Computed values

Q: What does r²SCAN + spin-orbit coupling give for BiCuS (P1) (remark: The undoped crystal's own electrons and holes change the coefficient by 10 μV/K or more up to 10²¹ per cm³ at 300 K, up to 10²¹ at 600 K and up to 10²¹ at 900 K, and the second set's often at heavier doping and lower temperature too. Those values, of which some even have their sign reversed, hang on the overlap, and on giving electrons and holes the same relaxation time. r2SCAN can close a real gap. HSE06 gives these bands no gap)?
A: The undoped conductivity over relaxation time (300 K) is 38 ×10¹⁸ per Ω m s, the undoped conductivity over relaxation time (600 K) is 41 ×10¹⁸ per Ω m s and the undoped conductivity over relaxation time (900 K) is 46 ×10¹⁸ per Ω m s.

Q: What does r²SCAN + spin-orbit coupling give for Ga$_7$Te$_{10}$ (R32) (remark: The undoped crystal's own electrons and holes change the coefficient by 10 μV/K or more up to 10¹⁹ per cm³ at 900 K, and the second set's often at heavier doping and lower temperature too. Those values hang on the gap, and on giving electrons and holes the same relaxation time. r2SCAN usually makes a gap too narrow. In the DFT code and without spin-orbit coupling, HSE06 gives these bands a gap of 1.58 eV)?
A: The undoped conductivity over relaxation time (a, 600 K) is 0.00025 ×10¹⁸ per Ω m s, the undoped conductivity over relaxation time (a, 900 K) is 0.011 ×10¹⁸ per Ω m s, the undoped conductivity over relaxation time (c, 600 K) is 0.00048 ×10¹⁸ per Ω m s and the undoped conductivity over relaxation time (c, 900 K) is 0.019 ×10¹⁸ per Ω m s.